Simulation summary

Task: estimate the DFT (LDA) result for SiF4 (space group I-43m) (at 4 GPa).
Answer: softest optical mode frequency at q = 0 (negative if unstable) 214.4 cm⁻¹

Task: estimate the optB88-vdW result for trigonal Ca2Cl2S (space group P-3m1).
Answer: single-crystal elastic constant C13 19.28 GPa, single-crystal elastic constant C33 34.05 GPa, single-crystal elastic constant C44 14.80 GPa and Poisson's ratio from the Hill-averaged bulk and shear moduli 0.260

Task: estimate the RPA@r2SCAN result for rhombohedral CTaV (space group R3m).
Answer: E_f -0.46 eV/atom

Task: estimate the DFT-r2SCAN result for orthorhombic Ba2BiKO5 (space group Immm) (under biaxial strain of -3% in the (010) plane) (remark: without LO-TO splitting).
Answer: highest phonon wavenumber at q = 0 (without LO–TO splitting) 656 cm⁻¹

Q: What does DFT-r2SCAN give for Au2ZnSiS2Te2 (space group C2)?
A: The softest optical mode frequency at q = 0 (negative if unstable) is 31.37 cm⁻¹.

Task: estimate the DFT-r2SCAN result for In3Al2Sb5 (space group Imm2).
Answer: calculated E_g 0.74 eV

Task: estimate the WC result for Ca3VO4 (space group P2/c).
Answer: max. atomic spin moment m_s 2.387 μB

Task: estimate the DFT-r2SCAN result for LaYO3 (space group P3m1) (-1.5% biaxial strain in the (0001) plane).
Answer: strain along the (0001) plane normal 1.732 %

Task: estimate the DFT-PBEsol result for rhombohedral Al5As3PSb (space group R3m).
Answer: V/N 23.5 Å^3/atom

Task: estimate the DFT-PBEsol result for rhombohedral ordered In0.4Al0.6N (space group R3m) (under biaxial strain of +1% in the (0001) plane).
Answer: softest optical mode frequency at q = 0 (negative if unstable) 61.99 cm⁻¹

Q: What does DFT-r2SCAN give for MgGa2TiO6 (space group R3) (on the lattice of MgAl2TiO6)?
A: The calculated E_g is 3.97 eV.

Task: estimate the DFT-r2SCAN result for cubic Co3Si (space group Pm-3m).
Answer: lattice parameter a 3.517 Å, mass density 7.820 g cm⁻³, mean nearest-neighbour distance 2.487 Å, shortest Co–neighbor distance in the first coordination shell 2.487 Å and longest Co–neighbour distance in the first coordination sphere 2.487 Å

Q: What does DFT-PBEsol give for monoclinic AsAuTe4 (space group C2/m) (uniaxially strained by -0.75% along [100])?
A: The calculated E_g is 0.00 eV.

Task: estimate the WC result for orthorhombic CoGa5LaNi (space group Imm2) (remark: doubtful: it includes the strain energy of another functional's geometry).
Answer: E_f -0.53 eV/atom

Q: What does WC give for cubic GaHfIrMg (space group F-43m)?
A: The m_e* is 1.40 m₀.

Task: estimate the DFT-r2SCAN result for hexagonal CaOSZn (space group P63mc).
Answer: V/N 17.3 Å^3/atom

Q: What does DFT-r2SCAN give for rhombohedral Cd3MgS3Te (space group R3m)?
A: The E_f is -0.91 eV/atom.

Task: estimate the DFT-r2SCAN result for rhombohedral MoO12Tl6 (space group R-3).
Answer: mass density 9.728 g cm⁻³, mean nearest-neighbour distance 2.050 Å, lattice parameter a 9.761 Å, c-axis lattice parameter 9.398 Å and mean bond length between the Mo site and its 6 nearest neighbours 1.925 Å

Q: What does DFT-r2SCAN give for NbIr2Al (space group Fm-3m)?
A: The softest optical mode frequency at q = 0 (negative if unstable) is -120.7 cm⁻¹.

Q: What does DFT-r2SCAN give for orthorhombic AuB2Nb2 (space group Cmmm)?
A: The V/N is 12.7 Å^3/atom.

Q: What does DFT (LDA) give for monoclinic SeTeZr (space group C2/m) (uniaxially strained by -1.6% along [100])?
A: The calculated E_g is 0.00 eV.

Task: estimate the DFT (LDA) result for cubic CuNiTe (space group F-43m) (under biaxial strain of -1% in the (001) plane).
Answer: density of states N(E) averaged over approximately E_F ± 0.2 eV 0.504 states/eV per atom, mean carrier speed at the Fermi energy 6.007 10⁵ m/s, E(ε) − E(0) 1.115 meV per atom and ⟨σ_∥⟩ (tension positive) -1.000 GPa

Task: estimate the HISS result for tetragonal Al2Se4Zn (space group I-42m) (under biaxial strain of +1% in the (110) plane) (remark: without LO-TO splitting).
Answer: highest phonon wavenumber at q = 0 (without LO–TO splitting) 419 cm⁻¹

Task: estimate the SevenNet-l3i5 (machine-learned potential) result for tetragonal Bi2CdCs2Sr (space group P-4m2).
Answer: polycrystalline shear modulus in the Voigt-Reuss-Hill approximation 3.51 GPa, E_VRH 9.32 GPa, single-crystal elastic constant C11 17.96 GPa, single-crystal elastic constant C12 6.08 GPa, single-crystal elastic constant C13 6.12 GPa and single-crystal elastic constant C33 10.85 GPa

Task: estimate the PET-MAD-S 1.6 (machine-learned potential) result for monoclinic K2MgS4Zr (space group P2/m) (remark: without LO-TO splitting).
Answer: highest phonon wavenumber at q = 0 (without LO–TO splitting) 327 cm⁻¹

Q: What does DFT-r2SCAN give for H2Sb2ZrO6 (space group P-3m1)?
A: The m_e* is 0.60 m₀.

Task: estimate the PET-MAD-S 1.6 (machine-learned potential) result for hexagonal MoRu (space group P-6m2).
Answer: softest optical mode frequency at q = 0 (negative if unstable) 117.0 cm⁻¹

Q: What does DFT-r2SCAN give for K2SeI4 (space group I4/mmm) (+3.38% shear strain between [001] and [110])?
A: The E(ε) − E(0) is 0.570 meV per atom and the shear stress component is 0.124 GPa.

Task: estimate the MACE-MPA-0 (machine-learned potential) result for Ti2CuAl3 (space group R-3m) (+1.5% biaxial strain in the (11-20) plane).
Answer: E(ε) − E(0) 5.304 meV per atom and ⟨σ_∥⟩ (tension positive) 3.581 GPa

Task: estimate the DFT-PBEsol result for K2NaLiSSe (space group Pmm2) (+1% biaxial strain in the (100) plane, other dimensions held).
Answer: calculated E_g 2.41 eV

Task: estimate the DFT (LDA) result for cubic MnNb (space group Pm-3m).
Answer: single-crystal elastic constant C44 65.71 GPa, Poisson's ratio from the Hill-averaged bulk and shear moduli 0.332, longitudinal wave velocity of the polycrystalline aggregate 6.503 km s⁻¹, transverse acoustic velocity v_T in polycrystalline form 3.261 km s⁻¹ and Debye temperature (elastic) 457.1 K

Task: estimate the DFT-r2SCAN result for Rb2PdF2I2 (space group Pmm2) (remark: doubtful).
Answer: average electronic part of the relative permittivity 3.193 and n_∞ (orientational average) 1.787